{"formula": "Cu₂SnCl₆", "sg": "R3", "xc": "rVV10", "bulk modulus [GPa]": 21}